DFT results

When Ni3Pb4PdPt4 [I4mm] (under biaxial strain of +3% in the (100) plane) is calculated with DFT-r2SCAN, the strain normal to the (100) plane is -4.696 %. We ran DFT-PBEsol on Bi2O8PdPt [P2/m] (under biaxial strain of -0.5% in the (100) plane) (remark: doubtful: the cells may differ in a second way, such as a distortion that only some of them made, so their differences needn't come from the stated change) and found that its strain normal to the (100) plane is 1.157 %. When CaInZn3 [I4mm] (under biaxial strain of +1% in the (100) plane) is calculated with DFT-r2SCAN, the strain normal to the (100) plane is -1.101 %. We ran DFT-r2SCAN on O8Ti3V [C222] (under biaxial strain of -1.5% in the (100) plane) and found that its strain normal to the (100) plane is 1.185 %.